CaGeO3 garnet: calculated and measured properties

### Longitudinal speed of sound
| source | value | notes |
|---|---|---|
| DFT-r2SCAN | 7.04 km/s | calculated |
| experiment | 6.97 km/s | garnet (tetragonal) |